Calculated properties

Compound & System & Method & Remark & Result \\
\hline
Ru(0001)-(2×2)-O (hcp hollow, 1/4 ML) & band of the skeletal bend at CH bonded to two C and Pt (mixed with the skeletal bend at C bonded to three C and Pt; the lower in wavenumber of 2 such; one mode per cell) at the reacting site after the step Pt(MeCp)Me3 → Pt(MeCp)Me2* + Me*, 1.0 nm² per periodic cell & r2SCAN+rVV10 & such values missed their lab check in r2SCAN+rVV10; the product may have lower forms & harmonic frequency 305 1/cm; ω_harm (D in place of H) 274 1/cm \\
two-layer SnSSe on ZrSe2 heterostructure in the AbC AcB stacking, with S-Sn-Se sequence from the bottom in the top layer & sites labeled bottom to top, uppercase for anions and lowercase for cations, strained to the same lattice parameter & HSE06 on r2SCAN+rVV10 geometries & not checked against measurements & calculated E_g 0.88 eV \\
diffusion of the B interstitial or interstitialcy along the Σ3 (112)[1-10] symmetric tilt grain boundary in diamond-cubic Si & charge state +1 & r2SCAN & not checked against measurements; no finite-size charge correction & diffusion barrier along [1-10] 1.37 eV; diffusion barrier along [11-1] 1.63 eV; excess migration barrier over bulk for the easiest direction 0.63 eV \\
the aqueous cleavage of the Ge-Si bond of Ge(SiH3)(OH)2-SiH3 (a cluster model of SiGe) by OH⁻ & 4 further explicit waters, etchant at 1 mol/L, associative path & LC-ωPBE-D3(BJ)/SMD//B3LYP-D4 & this method missed its lab check; the change with temperature is unreliable; ωB97M-V's barriers for Ge and SiGe are far above those from measured etch rates & log10 of the Eyring rate constant per bond (s⁻¹) at 80 °C and 1 M etchant -1.9 \\